DFT results

[DFT-r2SCAN] Ta3Au2C2 (P63/mmc): D_calc = 16.08 g/cm3, energy above the convex hull of competing phases = 66 meV per atom, cohesive energy E_c = 7.00 eV atom⁻¹, DOS at E_F = 0.40 per eV per atom
[r²SCAN+rVV10] Li4HgCdSn2S8 (P-42m): D_calc = 3.87 g/cm3, energy above the convex hull of competing phases = 2 meV per atom, cohesive energy E_c = 3.44 eV atom⁻¹